First-principles data

- Pb3S2Se (P-3m1): PET-MAD-S 1.6 (machine-learned potential) bulk modulus 53 GPa
- ZrO₂ (P4₂/nmc, tetragonal): HSE06@PBE computed energy band gap 6.1 eV [experiment: band gap = 5.8 eV (tetragonal)]
- HfMoAs₄(010) surface (Cm, monoclinic), slab thickness = 6.7 Å: DFT-PBEsol nearest-neighbor distance averaged over all atoms 2.535 angstrom, slab thickness between the outermost nuclei 5.276 angstrom, min. internuclear distance 2.446 angstrom
- MgAg3 (I4/mmm), neutral Ag vacancy (site 2 of 2), 32-atom cell: LAK DOS near EF (about ±0.4 eV) 0.263 states/eV per atom
- YScInN3 (Imm2): PET-OMAD-S (machine-learned potential) lowest Γ-point phonon frequency excluding acoustic modes (imaginary reported as negative) 122.3 1/cm
- AlP, (110) film, about 12 Å thick, with N for the outermost P: HSE06@PBE computed smallest direct gap 1.318 eV
- Sn₄CuAu₃ (P-3m1, trigonal): DFT (r2SCAN) (remark: doubtful: it includes the strain energy of another functional's geometry) ΔH_mix relative to SnCu (P63/mmc) and SnAu (P63/mmc) -11.71 meV/atom
- TiSSe (P-3m1, trigonal), isolated sheet, N = 2 layers: PBE+D3(BJ) nearest-neighbor distance averaged over all atoms 2.469 angstrom, thickness d from the bottommost to the topmost atom 9.175 angstrom, avg. interlayer spacing 5.957 angstrom
- SnSiGe2 (R3m), Ga substituting for Si, 1 in 7: DFT-PBE unit cell dimension a 4.162 angstrom, lattice constant c 20.67 angstrom, average distance from the impurity site to the 4 nearest atoms 2.519 angstrom, lattice volume change on a per-atom basis -0.010 %
- Ba₂SrTi₃O₉ (P4mm, tetragonal), neutral Li interstitial (Liᵢ), supercell size: 30 atoms, reference: pure elements: DFT-PBE (remark: doubtful: it includes the strain energy of another functional's geometry) E_form 1.3 eV
- GaP(110) surface, slab thickness = 7.7 Å: HSE06@PBE computed energy band gap 1.9 eV [experiment: bulk GaP (F-43m): band gap = 2.24 eV (300 K)]
- Cs₂AgBiI₄Br₂ (I4/mmm, tetragonal): DFT-PBEsol ΔEf -1.1 eV/atom